Calculated properties

Q: What does r²SCAN give for Sc<sub>6</sub>CoAl<sub>2</sub> [P-62m, #189]?
A: The modulus of the aluminum nuclear quadrupole coupling e²Qq/h is 12.1 MHz and the highest Al NQR frequency is 3.62 MHz.

Q: What does r²SCAN give for MnCoNi<sub>2</sub> [P4/mmm, #123]?
A: The modulus of the cobalt nuclear quadrupole coupling e²Qq/h is 78.2 MHz, the highest Co NQR frequency is 16.8 MHz, the EFG V<sub>zz</sub> (Ni) is 0.40 ×10²¹ V/m², the Ni-site field-gradient asymmetry parameter is 0.96, the modulus of the nickel nuclear quadrupole coupling e²Qq/h is 1.58 MHz and the highest Ni NQR frequency is 0.903 MHz.

Q: What does r²SCAN give for SrLa<sub>2</sub>Zn [P4/mmm, #123]?
A: The modulus of the lanthanum nuclear quadrupole coupling e²Qq/h is 50.1 MHz, the highest La NQR frequency is 10.7 MHz, the EFG V<sub>zz</sub> (Zn) is 1.23 ×10²¹ V/m², the Zn-site field-gradient asymmetry parameter is 0.00, the modulus of the zinc nuclear quadrupole coupling e²Qq/h is 3.61 MHz and the highest Zn NQR frequency is 1.08 MHz.

Task: estimate the r²SCAN+rVV10 result for Ba6Au2NS [P21/c].
Answer: modulus of the sulfur nuclear quadrupole coupling e²Qq/h 1.15 MHz and highest S NQR frequency 0.609 MHz